Simulation summary

## HoNi2Al5 (Immm), interstitial Cu
r²SCAN results
remark: 4f moments left out
Cu binding energy (one added atom): -1.15 eV
ΔV on adding one Cu atom: 13.3 Å^3
M_tot(host cell + one Cu atom) − M_tot(host cell): 0.00 μ_B

## NiCoSi4 (P4/mmm), copper interstitial (Cu_i)
r²SCAN results
Cu binding energy (one added atom): -1.88 eV
ΔV on adding one Cu atom: 7.3 Å^3
M_tot(host cell + one Cu atom) − M_tot(host cell): 0.00 μ_B

## Y2C3N6 (C2/m), copper interstitial (Cu_i)
r²SCAN results
remark: may include the filling of a band
Cu binding energy (one added atom): -2.46 eV

## Cd3Zn2TeSe4 (Imm2), interstitial Cu
r²SCAN+rVV10 results
remark: may include the filling of a band
Cu binding energy (one added atom): -2.02 eV

## Nb4O5 (P4_2/nmc), copper interstitial (Cu_i)
r²SCAN results
remark: may include the filling of a band
Cu binding energy (one added atom): -3.82 eV

## Ni7Ti3 (C2/m), copper interstitial (Cu_i)
r²SCAN results
remark: with the framework broken
Cu binding energy (one added atom): -2.99 eV

## AlZr2N (P6_3/mmc), copper interstitial (Cu_i)
r²SCAN results
Cu binding energy (one added atom): 0.42 eV
ΔV on adding one Cu atom: 5.5 Å^3
M_tot(host cell + one Cu atom) − M_tot(host cell): 0.00 μ_B

## Hf4CN (I4_1md), copper interstitial (Cu_i)
r²SCAN results
Cu binding energy (one added atom): -2.31 eV
ΔV on adding one Cu atom: 9.5 Å^3
M_tot(host cell + one Cu atom) − M_tot(host cell): 0.00 μ_B

## FeDy2N3 (Immm), copper interstitial (Cu_i)
r²SCAN results
remark: may include the filling of a band
Cu binding energy (one added atom): -3.96 eV

## NdKO2 (R-3m), copper interstitial (Cu_i)
r²SCAN results
remark: in a cell of 12 atoms
Cu binding energy (one added atom): -3.49 eV
ΔV on adding one Cu atom: 19.7 Å^3

## SmCsSiS4 (P2_12_12_1), copper interstitial (Cu_i)
r²SCAN+rVV10 results
remark: 4f moments left out
Cu binding energy (one added atom): -2.27 eV
ΔV on adding one Cu atom: 2.3 Å^3
M_tot(host cell + one Cu atom) − M_tot(host cell): 1 μ_B

## SrBa2B18 (P4/mmm), copper interstitial (Cu_i)
r²SCAN results
Cu binding energy (one added atom): -2.74 eV
ΔV on adding one Cu atom: 6.5 Å^3
M_tot(host cell + one Cu atom) − M_tot(host cell): 0.00 μ_B

## β-PtO2 (Pnnm), interstitial Cu
r²SCAN results
remark: may include the filling of a band
Cu binding energy (one added atom): -2.88 eV

## Th3P4-type Zr3N4, copper interstitial (Cu_i)
r²SCAN results
remark: may include the filling of a band
Cu binding energy (one added atom): -5.33 eV

## Mg2As2O7·2H2O (P2_1/c), copper interstitial (Cu_i)
r²SCAN results
remark: may include the filling of a band, with the framework broken
Cu binding energy (one added atom): -3.28 eV

## AlHf2N MAX phase (P6_3/mmc), copper interstitial (Cu_i)
r²SCAN results
Cu binding energy (one added atom): 0.13 eV
ΔV on adding one Cu atom: 6.6 Å^3
M_tot(host cell + one Cu atom) − M_tot(host cell): 0.00 μ_B